We ran DFT (PBEsol) on HfW [Fd-3m] (remark: without LO-TO splitting) and found that its highest optical phonon frequency at Γ is 166 cm⁻¹. We ran DFT (PBEsol) on Ag1 F1 O4 S1 Zn1 [C2/c, No. 15] (fixed NaZnSO₄F cell) (remark: without LO-TO splitting) and found that its highest optical phonon frequency at Γ is 1088 cm⁻¹. We ran BEEF-vdW on Al1 Cu1 [Pm3̄m, No. 221] (+0.8% equibiaxial strain in (001)) (remark: doubtful: the k-mesh, or the interpolation on it, may be too coarse; without LO-TO splitting) and found that its highest optical phonon frequency at Γ is 251 cm⁻¹. We ran DFT-LDA on Be1 Br4 Cu2 [I4̄2m, No. 121] (remark: without LO-TO splitting) and found that its highest optical phonon frequency at Γ is 492 cm⁻¹.